hexagonal YInO$_3$ (space group P6$_3$cm, hexagonal), Li$_\text{In}$ defect, 1 out of 6 | vdW-DF-cx | total spin magnetic moment of the cell 2 μB | largest local magnetic moment (spin contribution) 0.578 μB
monoclinic ZrO$_2$, Rh$_\text{Zr}$ defect, 1 out of 8 | TM | total spin magnetic moment of the cell 1 μB | largest local magnetic moment (spin contribution) 0.598 μB
Ba$_3$InSe$_4$Cl (space group I4/mcm, tetragonal), Sn$_\text{In}$ defect, 1 out of 4 | DFT (r2SCAN) | total spin magnetic moment of the cell 1 μB | largest local magnetic moment (spin contribution) 0.189 μB
delafossite YCuO2 (space group R-3m), Rh substituting for Cu, 1 in 7 | HLE17 | total spin magnetic moment of the cell 2.017 μB | largest local magnetic moment (spin contribution) 1.671 μB
MgZn$_2$WN$_4$ (space group I-42m, tetragonal), Sb$_\text{Mg}$ defect, 1 out of 5 | DFT (r2SCAN) | total spin magnetic moment of the cell 1 μB | largest local magnetic moment (spin contribution) 0.168 μB
wolframite InTaO$_4$, Hg$_\text{In}$ defect, 1 out of 8 | DFT-PBEsol | total spin magnetic moment of the cell 1 μB | largest local magnetic moment (spin contribution) 0.213 μB
thortveitite (Sc$_2$Si$_2$O$_7$) (space group C2/m, monoclinic), Nb$_\text{Si}$ defect, 1 out of 8 | r2SCAN+D3(BJ)-ATM | total spin magnetic moment of the cell 1 μB | largest local magnetic moment (spin contribution) 0.414 μB
dittmarite-type KH$_2$CoPO$_5$, Si$_\text{P}$ defect, 1 out of 4 | DFT-PBEsol | total spin magnetic moment of the cell 13 μB | largest local magnetic moment (spin contribution) 2.674 μB
Sn$_5$Ge$_5$Si$_2$ (space group P3m1, trigonal), Al$_\text{Ge}$ defect (site 1 of 5), 1 out of 15 | DFT-PBEsol (remark: doubtful) | total spin magnetic moment of the cell 0.324 μB | largest local magnetic moment (spin contribution) 0.016 μB
Li$_8$TeSe$_3$O$_{16}$ (space group P2, monoclinic), Va$_\text{Li}^{0}$ defect (site 2 of 5), cell size N$_{atoms}$ = 28 | PBEsol+SOC | total spin magnetic moment of the cell 0.996 μB | largest local magnetic moment (spin contribution) 0.491 μB | maximum on-site orbital magnetic moment (absolute value) 0.003 μB
Gd$_2$SnS$_5$ (space group Pbam, orthorhombic), Hf$_\text{Gd}$ defect, 1 out of 8 | DFT (r2SCAN) (remark: doubtful) | total spin magnetic moment of the cell 49.09 μB | largest local magnetic moment (spin contribution) 7.021 μB
Mg2CdZnTe4 (space group Amm2), Cu substituting for Cd, 1 in 4 | DFT-PBEsol (remark: doubtful) | total spin magnetic moment of the cell 0.066 μB | largest local magnetic moment (spin contribution) 0.015 μB
Ge$_3$Si (space group P3m1, trigonal), Bi$_\text{Si}$ defect (site 1 of 4), 1 out of 12 | GAM (remark: doubtful) | total spin magnetic moment of the cell 0.250 μB | largest local magnetic moment (spin contribution) 0.017 μB
SrCaNI (space group P-6m2, hexagonal), S$_\text{I}$ defect (next to 6 Ca), 1 out of 8 | TASK | total spin magnetic moment of the cell 1 μB | largest local magnetic moment (spin contribution) 0.250 μB
K2PbO3 (space group Cmc21), P substituting for O (next to 2 Pb), 1 in 18 | DFT-PBEsol | total spin magnetic moment of the cell 1 μB | largest local magnetic moment (spin contribution) 0.449 μB
HfTaSnSe6 (space group P3m1), V substituting for Ta, 1 in 4 | HSE06+D3(BJ) | total spin magnetic moment of the cell 2 μB | largest local magnetic moment (spin contribution) 1.897 μB